DFT results

clean InP(110) surface, surface In atom (bonded to 3 P, and to N of the adsorbate; 2.4 Å below the adsorbate-free surface's top heavy atom) beside reacted NF3 (split into N (on In and P), 2 × F (on P) and F (on In)), adsorbed at a surface density of 0.68 × 10¹⁴ per cm² | r²SCAN+rVV10 (remark: other products may be lower) | In-P bond length (min) 2.53 Å | d_max(In–P) 2.54 Å | indium–nitrogen bond distance to the adsorbate 2.23 Å